DFT results

At the r²SCAN level, the 99Ru nuclear gamma resonance (NGR) spectrum of CoRuZnSn (F-43m) shows an isomer shift against Ru metal (Ru) of -0.59 mm/s, a quadrupole coupling (Ru) of 0.00 mm/s, a field gradient Vzz (Ru) of -0.029 ×10²¹ V/m² and a field gradient's asymmetry (Ru) of 0.00.
According to r²SCAN, Ag2AlSbS4 (P1) has a calculated least direct gap with spin-orbit coupling of 1.57 eV.
According to r²SCAN+rVV10, YMnInTe3 (Pnma) has a distance to the next valence band of its spin of 0.00 eV.
At the HSE level, Y6BiAs2P3 (C2/m) shows a calculated band gap with spin-orbit coupling of 0.00 eV.
According to r²SCAN, LaHf2CuP4 (Cmcm) has an absorption of a small sphere in water (400 to 700 nm) of 11 μm²/μm³ and an absorption of a small sphere in water (700 to 1350 nm) of 3.3 μm²/μm³.
According to HSE, K2IrO4 (C2/m) has a sizes of the largest moments within atomic spheres (Ir) of 0.36 μB and a sizes of the largest moments within atomic spheres (O) of 0.19 μB.
At the r²SCAN level, Sc2IrAg (Fm-3m) shows a states at the Fermi level of 0.52 per eV per atom.
According to r²SCAN, Sr2Sc2(B2O5)(BO3)2 (P-1) has an elastic constant (C24) of 32.0 GPa, an elastic constant (C25) of 7.2 GPa, an elastic constant (C26) of 11.8 GPa, an elastic constant (C34) of 19.3 GPa, an elastic constant (C35) of -6.2 GPa and an elastic constant (C36) of -4.6 GPa.